First-principles data

Q: What does rev-vdW-DF2 give for the reaction Ru(PhEt)(chd)(g) + 16 H2O(g) → Ru(s) + C6H6(g) + 8 CO2(g) + 22 H2(g) (PhEt: ethylbenzene, chd: 1,3-cyclohexadiene) (remark: this method missed its lab check, putting depositions too far uphill)?
A: The electronic energy of reaction is 7.38 eV, the Gibbs reaction energy at 200 °C, all gases at 1 bar each is -3.93 eV, the Gibbs reaction energy at 300 °C, all gases at 1 bar each is -5.47 eV and the Gibbs reaction energy at 400 °C, all gases at 1 bar each is -7.06 eV.

Task: estimate the optB88-vdW//rev-vdW-DF2 result for the reaction NiCp2(g) + 20 H2O(g) → Ni(s) + 10 CO2(g) + 25 H2(g) (remark: this method missed its lab check, putting depositions too far uphill).
Answer: electronic energy of reaction 5.85 eV, Gibbs reaction energy at 200 °C, all gases at 1 bar each -5.30 eV, Gibbs reaction energy at 300 °C, all gases at 1 bar each -6.72 eV and Gibbs reaction energy at 400 °C, all gases at 1 bar each -8.22 eV

Q: What does optB88-vdW//rev-vdW-DF2 give for the reaction 2 WOF4(g) + 3/2 SiH4(g) → W(s) + WO2F2(g) + 3/2 SiF4(g) + 3 H2(g) (remark: this method missed its lab check, putting depositions too far uphill)?
A: The electronic energy of reaction is -4.17 eV, the Gibbs reaction energy at 200 °C, all gases at 1 bar each is -5.21 eV, the Gibbs reaction energy at 300 °C, all gases at 1 bar each is -5.41 eV and the Gibbs reaction energy at 400 °C, all gases at 1 bar each is -5.62 eV.

Task: estimate the r²SCAN+rVV10//rev-vdW-DF2 result for the reaction 2 Ni(PF3)4(g) + 27 AlH3(N(CH3)3)(g) → Ni2Al3(s) + 24 AlF(g) + 27 N(CH3)3(g) + 57/2 H2(g) + 8 PH3(g) (remark: this method missed its lab check, putting depositions too far uphill).
Answer: electronic energy of reaction 25.09 eV, Gibbs reaction energy at 200 °C, all gases at 1 bar each -16.11 eV, Gibbs reaction energy at 300 °C, all gases at 1 bar each -24.12 eV and Gibbs reaction energy at 400 °C, all gases at 1 bar each -32.11 eV

Task: estimate the RPBE//rev-vdW-DF2 result for the reaction Zr(N(CH3)2)3Cp(g) + 2 SiH3CH3(g) → ZrSi2(s) + 3 CH3NCH2(g) + 7/2 C2H4(g) + 3 H2(g) (remark: this method missed its lab check, putting depositions too far uphill).
Answer: electronic energy of reaction 4.49 eV, Gibbs reaction energy at 200 °C, all gases at 1 bar each -0.29 eV, Gibbs reaction energy at 300 °C, all gases at 1 bar each -1.18 eV and Gibbs reaction energy at 400 °C, all gases at 1 bar each -2.08 eV

Task: estimate the RPBE//rev-vdW-DF2 result for the reaction 1/2 [ScI3]2(g) + 6 SiH2I2(g) → ScSi(s) + 5 SiHI3(g) + 7/2 H2(g) (remark: this method missed its lab check, putting depositions too far uphill).
Answer: electronic energy of reaction 1.53 eV, Gibbs reaction energy at 200 °C, all gases at 1 bar each 0.68 eV, Gibbs reaction energy at 300 °C, all gases at 1 bar each 0.53 eV and Gibbs reaction energy at 400 °C, all gases at 1 bar each 0.36 eV

Q: What does RPBE//rev-vdW-DF2 give for the reaction Ru(acac)2(CO)2(g) + AlCl3(g) + 7/2 H2(g) → RuAl(s) + CH3CCC(CH3)O(g) + CH3CHO(g) + CH3CCH(g) + 2 CO(g) + 3 HCl(g) + 2 H2O(g) (acac: acetylacetonate) (remark: this method missed its lab check, putting depositions too far uphill)?
A: The electronic energy of reaction is 6.16 eV, the Gibbs reaction energy at 200 °C, all gases at 1 bar each is 2.17 eV, the Gibbs reaction energy at 300 °C, all gases at 1 bar each is 1.35 eV and the Gibbs reaction energy at 400 °C, all gases at 1 bar each is 0.54 eV.

Task: estimate the r²SCAN+rVV10//rev-vdW-DF2 result for the reaction MoO2(acac)2(g) + 4 HCOOH(g) → Mo(s) + 11 HCHO(g) + 3 CO(g) (acac: acetylacetonate) (remark: this method missed its lab check, putting depositions too far uphill).
Answer: electronic energy of reaction 17.14 eV, Gibbs reaction energy at 200 °C, all gases at 1 bar each 9.12 eV, Gibbs reaction energy at 300 °C, all gases at 1 bar each 7.69 eV and Gibbs reaction energy at 400 °C, all gases at 1 bar each 6.27 eV